| Compound | System | Functional | Remark | Total electron-impact ionization cross section at 200 eV [Å²] | Total electron-impact ionization cross section at 500 eV [Å²] | Total electron-impact ionization cross section at 1000 eV [Å²] |
|---|---|---|---|---|---|---|
| gaseous POF | name: fluorooxophosphorus | binary-encounter-Bethe (BEB) theory on G0W0 levels//ωB97X-D3(BJ) | not checked against measurements | 4.63 | 2.91 | 1.81 |
| gaseous ZrF3Cl | name: chlorotrifluorozirconium | binary-encounter-Bethe (BEB) theory on G0W0 levels//ωB97X-D3(BJ) | not checked against measurements | 8.93 | 5.66 | 3.54 |
| gaseous TeOF3 | name: trifluorooxotellurium | binary-encounter-Bethe (BEB) theory on G0W0 levels//ωB97X-D3(BJ) | not checked against measurements | 7.75 | 5.01 | 3.16 |